DFT results

r2SCAN meta-GGA predicts that ZnZrSc2 [P4mm, no. 99] has a resistivity at 300 K of 92.0 μΩ cm.
MACE-MPA-0 (machine-learned potential) predicts that PbSb2O6 [C2/m, no. 12] has a shear modulus (Hill average) of 40.59 GPa, a Young's modulus (Hill average) of 105.3 GPa, a Poisson's ratio (Hill average) of 0.297, a longitudinal speed of sound in a polycrystal of 4.696 km/s, a transverse speed of sound in a polycrystal of 2.525 km/s and an elastic Debye temperature of 334.2 K.